compound & space group & system & theory & energy relative to the unstrained cell [meV/atom] & uniaxial stress, positive in tension [GPa] \\
\hline
Nb1 Si4 W1 & C2/m & ε_[010] = -1.5%, uniaxial & PET-OMAD-S (machine-learned potential) & 2.438 & -3.797 \\